Simulation summary

According to DFT-PBEsol, Mn2AgAl3 (space group P4/mmm) (-1.5% uniaxial strain along [001]) has a strain energy of 0.445 meV/atom and a uniaxial tensile stress (negative in compression) of -0.729 GPa.
According to DFT-PBEsol, AgCd2GaSe4 (space group Cm) ((010) biaxial strain, ε∥ = +2%, ε⊥ = 0) has a strain energy of 6.676 meV/atom and an average in-plane stress (tensile positive) of 2.134 GPa.
At the PET-OMat-S (machine-learned potential) level, Sc2ZrTaN4 (space group P2/m) (+2.25% uniaxial deformation along [001]) shows a strain energy of 6.124 meV/atom and a uniaxial tensile stress (negative in compression) of 7.721 GPa.
According to DFT-PBEsol, SnGe4Se5 (space group Immm) (+1% uniaxial deformation along [001]) has a strain energy of 0.561 meV/atom and a uniaxial tensile stress (negative in compression) of 0.847 GPa.
According to MACE-MPA-0 (machine-learned potential), Ni5Ag3In4 (space group P3m1) (+1.5% uniaxial strain along [11-20]) has a strain energy of -0.006 meV/atom and a uniaxial tensile stress (negative in compression) of 0.152 GPa.
According to r2SCAN+D3(BJ), HfS3 (space group P21/m) (+1.5% uniaxial strain along [100]) has a strain energy of 1.445 meV/atom and a uniaxial tensile stress (negative in compression) of 1.588 GPa.
According to MACE-MPA-0 (machine-learned potential), YFeB (space group P4/nmm) (under biaxial strain of +2% in the (001) plane) has a strain energy of 5.518 meV/atom and an average in-plane stress (tensile positive) of 2.801 GPa.
At the DFT-r2SCAN level, SrCaMg4Al4N8 (space group P1) ((001) biaxial strain, ε∥ = +2.25%, ε⊥ = 0) shows a strain energy of 11.60 meV/atom and an average in-plane stress (tensile positive) of 6.712 GPa.
At the DFT-PBEsol level, TaVO5 (space group Pmc21) (+4.5% biaxial strain in the (001) plane) shows a strain energy of 15.60 meV/atom and an average in-plane stress (tensile positive) of 4.040 GPa.
At the MACE-MPA-0 (machine-learned potential) level, Pb3CdSe4 (space group P4/mmm) (under biaxial strain of +2% in the (100) plane) shows a strain energy of 5.470 meV/atom and an average in-plane stress (tensile positive) of 1.502 GPa.
According to r2SCAN+SOC, antiperovskite Ba3SnO (space group Pm-3m) (under biaxial strain of -1.5% in the (001) plane) has a strain energy of 4.066 meV/atom and an average in-plane stress (tensile positive) of -1.365 GPa.
At the SCAN+rVV10 level, ZrS3 (space group P21/m) (+6.75% shear strain between [001] and [010]) shows a strain energy of 5.189 meV/atom and a shear stress of 1.181 GPa.